Computed values

Compound  Symmetry  System  Functional  Remark  Result
AlN  P63mc  cleavage through a sheet of Si on N sites in the (10-10) plane, wurtzite structure, 1.62 Si per nm² or 1 per 4 primitive cells of the plane, neutral cell, cut between atomic planes 1.79 Å apart, with Al and N outermost on both sides  r2SCAN  -  maximum atomic moment m_max in the large-separation limit of rigid cleavage 0.31 μB
Ni3Si  Pm-3m  Ru on Si's site  r2SCAN  not checked against measurements  heat of solution of ruthenium (references: bulk Ru and bulk Si) 3.09 eV
bare Co(0001) surface  -  band of the C-C stretch of CH bonded to two C (mixed with the bend of CH bonded to two C; bend of CH bonded to two C and two Co; the 3rd highest in wavenumber of 4 such; one mode per cell) at the reacting site after the step aniline → NHPh* + H* (aniline dissociates at a bond to H), 0.8 nm² cell  r2SCAN+rVV10  the product may have lower forms  average length of the stretching bonds 1.432 Å; interatomic force constant along the bond axis, from the Cartesian Hessian 26.1 eV/Å²; weight of the assigned motion in the band 24 %
zinc-blende GaP  -  barium substitutional on gallium  DD-RSH-CAM  this method missed its lab check on levels  luminescence band width at 300 K for capture of an electron by the defect with charge 0 0.31 eV
gaseous B(vinyl)2  -  name: divinylboron  binary-encounter-Bethe (BEB) theory on G0W0 levels//ωB97X-D3(BJ)  not checked against measurements  electron energy at the peak of the ionisation cross section 68 eV
Rh(EtCp)(CO)2 adsorbed on Rh(111) precovered with 5.7 NH per nm²  -  1.57 nm² cell  rev-vdW-DF2  this method missed its lab check on clean surfaces; it may split as it lands  coverage-induced change in adsorption energy from the clean surface (positive if weaker) 0.91 eV
hydroxylated m-HfO₂(-111) surface (OH coverage: 2.3 nm⁻² terminal, 2.3 nm⁻² bridging)  -  band of the S-C stretch of CH2 bonded to C and S (one mode per cell) at the reacting site after the step OH* + EtSH → SEt* + H2O, 1.3 nm² cell  PBEsol  the product may have lower forms  average length of the stretching bonds 1.826 Å
Si/Ti-terminated TiSi(210) with one Ti atom 5.1 Å below the surface replaced by Ni  -  axes b < c < a  rev-vdW-DF2  -  height of the nickel atom over the uppermost atoms of the pristine surface -5.13 Å; off-center displacement of Ni 0.03 Å; shortest Ni–Si distance 2.46 Å; Bader net atomic charge Q(Ni) -0.16 e; max. host atom displacement 0.12 Å
amorphous In-Ga-O with In:Ga = 1:2  -  O atom (bonded to 2 In and 1 Ga; 3.78 Å from the defect) at interstitial H (charge -1; as a hydroxyl; nearest metals Ga at 2.5 Å, Ga at 2.6 Å, In at 2.6 Å, Ga at 2.8 Å and In at 2.8 Å)  HSE06 on r2SCAN geometries  such values missed their lab check; a learned potential made the glass; metals trap two of the electrons, and in HSE06 such forms are almost never as stable as charge +1; includes a lasting rearrangement of the glass  electric quadrupole coupling constant C_Q of the O-17 nucleus 6.28 MHz
hydroxylated α-cristobalite SiO₂(101) (4.9 OH/nm², single silanols)  -  etch step (*O)3SiF + H2O(g) → (*O)2SiF(OH) + *OH (H2O breaking the Si-O back bond; biaxially strained by +2%), 1.70 nm² cell  r2SCAN+rVV10  -  highest occupied orbital energy of the initial slab on the absolute vacuum scale -8.14 eV; vacuum-aligned LUMO level of the starting slab -1.54 eV; change in surface-normal dipole per cell at the TS vs. the pre-reaction surface (outward positive) 0.14 e Å
O DB (two Al backbonds) + H near the a-Al₂O₃/ML-MoS₂ interface  -  1.3 Å into the amorphous Al2O3 from interface 1  HISS  one site in one model; the defect moves or rebonds away from this site; includes a wider rearrangement of the stack; its depth differs with its charge; a lower structure may be missing; not checked against measurements  atomic H binding energy (positive if bound), E_F at the VBM of single-layer MoS₂ 4.20 eV
h-BN  P63/mmc  Al on B's site next to B on N's site, at the measured lattice, charge -2, atom: N with 2 B at 1.41 Å and 1 Al at 1.77 Å, 1.8 Å from the defect  HSE06 ΔSCF on r2SCAN geometries  such values missed their lab check  ΔE_B(N 1s) relative to the perfect crystal -2.82 eV
Ir(C₂H₄)_ads → Ir_ads + C₂H₄_ads on iridium (100)  -  -  harmonic transition-state theory on rev-vdW-DF2  this method missed its lab check on barriers; an earlier saddle may be higher  log10 of the rate constant of the forward reaction in s⁻¹ at 200 °C 5.0; log10 of the rate constant of the forward reaction in s⁻¹ at 300 °C 6.3; log10 of the rate constant of the forward reaction in s⁻¹ at 400 °C 7.2; log10 of the reverse rate coefficient in s⁻¹ per surface site at 300 °C, for unit coverages of the reacting species 8.9
monoclinic HfO₂ (P21/c) alloyed with Ba and Ta at 6.25% and 12.5% of the metal sites, respectively  -  stress-free, one quasi-random Hf26Ta4Ba2O64 cell  HSE06  not checked against measurements  average high-frequency dielectric constant ε_∞ 4.30
initially bare NbN (100) (10.3 nm⁻² N → O)  -  reaction N(surface) + H2O(g) + 1/2 H2(g) → O(surface) + NH3(g), 0.78 nm² cell  RPBE//r2SCAN+rVV10  not checked against measurements; a rebuilt layer, which a real surface needn't reach  mean energy change of the reaction on going from zero to this coverage -0.51 eV; coverage-averaged reaction energy, 7.7 nm⁻² → this coverage -0.46 eV
S-doped Σ7 (0001) twist grain boundary of hcp Ru  -  0.75 solute atoms per nm²  r2SCAN  this method missed its lab check  E_seg at the most stable site (reference: most stable site in bulk Ru, negative = bound) -1.49 eV